Computed values

Formula	System	Method	Remark	First-neighbour distance of the Au atom [Å]
interstitial Au in amorphous Si3N4	charge +2, mean over cells' lowest sites	r²SCAN	this method missed its lab check; a learned potential made the glass; charge or spin leaves the guest in some cells; the guest binds to a flaw of the glass in some cells	2.04